First-principles data

Be₂Cd₃STe₄ (Cm, monoclinic) was studied in DFT-HSE06, where its shortest Cd nearest-neighbour distance equals 2.562 Å and its longest Cd bond length in the first coordination shell equals 2.865 Å.
Al₄CdSbAs₃Se (Pm, monoclinic) was studied in DFT-HSE06, where its shortest Cd nearest-neighbour distance equals 2.597 Å and its longest Cd bond length in the first coordination shell equals 2.746 Å.
Within DFT-r2SCAN, Cd₅Mg₂STe₆ (Cm, monoclinic) is found to have a shortest Cd nearest-neighbour distance of 2.579 Å and a longest Cd bond length in the first coordination shell of 2.851 Å.
Within DFT-HSE06, Cd₂Ag₃AsO₆ (C2/m, monoclinic) is found to have a shortest Cd nearest-neighbour distance of 2.297 Å and a longest Cd bond length in the first coordination shell of 2.303 Å.